Simulation summary

## monoclinic Si$_2$GeN$_4$ in P2$_1$/m
r²SCAN results
alloy formation enthalpy from the P63/m parent compounds Si$_3$N$_4$ and Ge$_3$N$_4$: 7.983 meV atom⁻¹

## cubic Cs$_2$SiF$_6$ in Fm$\bar{3}$m, (110)-oriented surface, 12.5 Å slab
PET-MAD-S 1.6 (machine-learned potential) results
surface energy per unit area: 0.21 J/m^2

## trigonal Ti$_3$Ta$_3$Al$_2$C$_4$ in P3m1
PET-OMAD-S (machine-learned potential) results
elastic constant C$_{44}$: 134.3 GPa
Poisson's ratio (Voigt–Reuss–Hill average): 0.222

## rhombohedral MgCdSe$_2$ in R3m, neutral selenium on the magnesium site, 28-atom supercell, referenced to the pure elements
PET-OMat-S (machine-learned potential) results
ΔE$_f$: 3.95 eV

## TaNbS2Se2 in Cm, sheet, 1 layer
PBEsol results
remark: doubtful: it includes the strain energy of another functional's geometry
formation energy: -0.98 eV atom⁻¹

## MnNbAs$_2$, thin (10$\bar{1}$0)-oriented layer, approx. thickness 9 Å, P instead of the outermost As
PBEsol results
electron work function: 4.79 eV

## monoclinic AlIn$_3$P$_2$As$_2$ in Pm, neutral aluminum vacancy, 32-atom supercell, referenced to the pure elements
PBEsol results
ΔE$_f$: 4.35 eV

## tetragonal InGa$_2$P$_3$ in I$\bar{4}$m2, neutral indium vacancy, 30-atom simulation cell
r²SCAN results
total spin moment per cell: 1.074 μ_B
maximum local spin moment: 0.117 μ_B